1. ScNi6Ge4 (P-6m2): DFT (r2SCAN) electrons per atom (filled shells, Sc 3d) 1.9, band centre from the Fermi level (filled shells, Sc 3d) -2.48 eV, electrons per atom (filled shells, Ni 3d) 8.9, band centre from the Fermi level (filled shells, Ni 3d) -2.34 eV, electrons per atom (filled shells, Ge 4s) 1.5, band centre from the Fermi level (filled shells, Ge 4s) -9.77 eV
2. CsMgAsS3 (P21/m): r2SCAN+rVV10 electrons per atom (filled shells, Cs 5p) 6.0, band centre from the valence band top (filled shells, Cs 5p) -7.88 eV, electrons per atom (filled shells, As 4s) 1.9, band centre from the valence band top (filled shells, As 4s) -9.58 eV, electrons per atom (filled shells, As 4p) 2.6, electrons per atom (filled shells, S 3p) 4.9
3. La3MnN5 (I4/mcm): DFT (r2SCAN) electrons per atom (filled shells, N 2p) 3.9, band centre from the Fermi level (filled shells, N 2p) -3.08 eV
4. Ti-Nb-Au-Ga compound TiNbAuGa (#47): DFT (r2SCAN) electrons per atom (filled shells, Ga 4s) 1.2, band centre from the Fermi level (filled shells, Ga 4s) -7.03 eV, electrons per atom (filled shells, Ga 4p) 2.5, band centre from the Fermi level (filled shells, Ga 4p) -3.23 eV
5. Mg-Zr compound Mg7Zr (#139): DFT (r2SCAN) electrons per atom (filled shells, Zr 4d) 4.0, band centre from the Fermi level (filled shells, Zr 4d) -0.99 eV
6. C11H17F3N2O2 (P-1): r2SCAN+rVV10 electrons per atom (filled shells, N 2p) 3.5, band centre from the valence band top (filled shells, N 2p) -4.98 eV, electrons per atom (filled shells, F 2p) 5.1, band centre from the valence band top (filled shells, F 2p) -6.44 eV
7. As3C3Nb2Zr4 (#15): DFT (r2SCAN) electrons per atom (filled shells, Zr 4d) 2.9, electrons per atom (filled shells, Nb 4d) 4.0, electrons per atom (filled shells, C 2p) 3.3, band centre from the Fermi level (filled shells, C 2p) -3.40 eV, electrons per atom (filled shells, As 4s) 1.5, band centre from the Fermi level (filled shells, As 4s) -11.05 eV
8. CsUO2(NO3)3 (R-3c): DFT (r2SCAN) electrons per atom (filled shells, N 2p) 1.8, band centre from the valence band top (filled shells, N 2p) -7.21 eV, electrons per atom (filled shells, O 2p) 4.4, band centre from the valence band top (filled shells, O 2p) -2.41 eV